compound	symmetry	functional	bulk modulus [GPa]
ZrHfNi2Ge4	P4mm, #99	MACE-MPA-0 (machine-learned potential)	120